crystal & space group & theory & formation energy [eV/atom] \\
\hline
CsMn2AsS & Cmcm & PBE & -0.62 \\